Calculated properties

Compound & Method & Remark & Result \\
\hline
NaBr(110) deposited on ScAlN$_2$(010) [wurtzite (10-10)] & r²SCAN+rVV10 & - & work of separation W$_{sep}$ 0.984 J/m^2; d$_{min}$ (film–substrate) 2.32 angstrom; interface dipole Δ -0.346 eV \\
K$_3$As(0001) deposited on SrTiO$_3$(110) & r²SCAN+rVV10 & - & work of separation W$_{sep}$ 0.504 J/m^2; d$_{min}$ (film–substrate) 2.60 angstrom; interface dipole Δ -1.85 eV \\
Al(110) deposited on Ag$_2$BaGeS$_4$(100) & r²SCAN+rVV10 & this method failed a lab check: work of separation & work of separation W$_{sep}$ 0.791 J/m^2 \\
Bi(0001)–rock salt-type TaC(110) interface & r²SCAN+rVV10 & - & work of separation W$_{sep}$ 1.37 J/m^2; θ$_c$ 0 degrees; interfacial separation 2.37 angstrom \\
I4/mcm Mo5Si3(110) on P21/c PrCuS2(001) & r²SCAN+rVV10 & this method failed a lab check: work of separation & work of separation W$_{sep}$ 1.96 J/m^2 \\
SrPd$_2$(100) deposited on Ni(100) & r²SCAN+rVV10 & - & work of separation W$_{sep}$ 2.93 J/m^2; d$_{min}$ (film–substrate) 2.46 angstrom; contact potential difference Φ(film) − Φ(substrate) -1.21 eV \\
Ti(0001) deposited on Nd$_2$O$_2$S(0001), coincidence cell 2 & r²SCAN+rVV10 & this method failed a lab check: work of separation & work of separation W$_{sep}$ 2.52 J/m^2 \\
P63/mmc Er(10-11) on P-4m2 CdZnTe2(112) [zincblende (110)] & r²SCAN+rVV10 & this method failed a lab check: work of separation & work of separation W$_{sep}$ 1.90 J/m^2 \\
Ta$_2$C(0001) deposited on InSe(0001) [P$\bar{6}$m2] & r²SCAN+rVV10 & this method failed a lab check: work of separation & work of separation W$_{sep}$ 1.91 J/m^2 \\
Ho(10$\bar{1}$0) deposited on Cu$_3$Sn(100) & r²SCAN+rVV10 & - & work of separation W$_{sep}$ 2.69 J/m^2; d$_{min}$ (film–substrate) 2.68 angstrom; contact potential difference Φ(film) − Φ(substrate) -1.23 eV \\
hexagonal NbN(10$\bar{1}$0) deposited on KNbO$_3$(100), coincidence cell 2 & r²SCAN+rVV10 & this method failed a lab check: work of separation & work of separation W$_{sep}$ 0.714 J/m^2 \\
SiO$_2$(001) [P4$_1$2$_1$2] deposited on triclinic HfZrO$_4$(001) [baddeleyite (001)], coincidence cell 2 & r²SCAN+rVV10 & - & work of separation W$_{sep}$ 3.17 J/m^2; d$_{min}$ (film–substrate) 1.64 angstrom; interface dipole Δ 1.27 eV \\
MoB$_2$(01$\bar{1}$2) deposited on Nb$_3$Pt(100), coincidence cell 2 & r²SCAN+rVV10 & - & work of separation W$_{sep}$ 4.68 J/m^2; d$_{min}$ (film–substrate) 2.25 angstrom; contact potential difference Φ(film) − Φ(substrate) 0.485 eV \\
4H SiC(11$\bar{2}$0) deposited on Sr$_2$Sn(100) & r²SCAN+rVV10 & - & work of separation W$_{sep}$ 1.39 J/m^2; d$_{min}$ (film–substrate) 2.63 angstrom; interface dipole Δ 2.33 eV \\
cubic NbN(100) deposited on t-HfO$_2$(001) & r²SCAN+rVV10 & this method failed a lab check: work of separation & work of separation W$_{sep}$ 2.05 J/m^2 \\
P63/mmc V2AlC(0001) on P3121 IrGe4(0001) & r²SCAN+rVV10 & - & work of separation W$_{sep}$ 3.96 J/m^2; d$_{min}$ (film–substrate) 2.41 angstrom; contact potential difference Φ(film) − Φ(substrate) 0.253 eV \\